Calculated properties

Ga4TeS3H4 (space group P1) was studied in r2SCAN+D3(BJ) (remark: doubtful: the cell and its end members may not have kept one structure), where its energy of mixing from GaSH and GaTeH in the P1 structure equals 25.39 meV/atom.